First-principles data

r2SCAN+rVV10 predicts that Fm-3m NaBr(100) on Fd-3m Si(100) has a work of separation W_sep of 0.368 J/m2, a minimum interfacial distance of 2.49 Å and an interfacial dipole shift of -1.32 eV. r2SCAN+rVV10 gives P63/mmc Tl(10-11) on Im-3m W(110) a work of separation W_sep of 2.27 J/m2, a minimum interfacial distance of 2.97 Å and a work function difference (Tl minus W) of -1.24 eV. r2SCAN+rVV10 gives Ni₃Sn₄ (100) [C2/m] covered by Ti₃Ge (100) [I-4] a work of separation W_sep of 3.32 J/m2, a minimum interfacial distance of 2.22 Å and a work function difference (Ti₃Ge minus Ni₃Sn₄) of -0.939 eV. r2SCAN+rVV10 gives ZnSe (110) [F-43m] covered by LaFeO₃ (100) [Pnma] a work of separation W_sep of 1.20 J/m2, a minimum interfacial distance of 1.99 Å and an interfacial dipole shift of -1.51 eV. r2SCAN+rVV10 gives BaHBr (001) [P4/nmm] covered by Ba₂PCl (10-14) [R-3m] a work of separation W_sep of 0.541 J/m2, a minimum interfacial distance of 3.14 Å and an interfacial dipole shift of -1.12 eV. r2SCAN+rVV10 gives LaCuO₃ (01-12) [R-3c] covered by In (110) [I4/mmm], lattice match 2 a work of separation W_sep of 3.48 J/m2, a minimum interfacial distance of 2.09 Å and a work function difference (In minus LaCuO₃) of -2.27 eV. r2SCAN+rVV10 predicts that Pm-3m ScRh3(100) on P6/mmm NdGa2(10-12) has a work of separation W_sep of 3.69 J/m2, a minimum interfacial distance of 2.42 Å and a work function difference (ScRh₃ minus NdGa₂) of 0.704 eV. r2SCAN+rVV10 gives Ru (0001) on TiC (001) (rock salt structure) a work of separation W_sep of 3.82 J/m2, a work of adhesion (capped at twice the metal surface energy) of 3.82 J/m2, an equilibrium wetting angle θeq of 79.7 ° and an interfacial separation of 1.53 Å.